TiSn9O20 in C2/m, Al on Sn's site, site 2c at 0 0 0.5 by r²SCAN with HSE06 band edges (remark: further charges may be stable) => zero-phonon energy for electron capture at a centre of charge 0 2.37 eV, lattice relaxation energy for electron capture by the 0 charge state 1.30 eV, mean phonon energy ħω for electron capture at q = 0 55 meV, lower bound on the electron–phonon coupling strength (Huang–Rhys S) for electron capture at defect charge 0 23.7, classical barrier for electron capture by multiphonon emission at a center of charge 0 0.22 eV, emission peak energy for radiative electron capture in charge state 0 1.06 eV
ScSiTe3 in P-31m, N on Te's site, in the growth that favours it most by r²SCAN+rVV10 with HSE06 band edges => defect formation energy of the 0 charge state for E_F at the valence band edge 3.00 eV, defect formation energy of the -1 charge state for E_F at the valence band edge 3.05 eV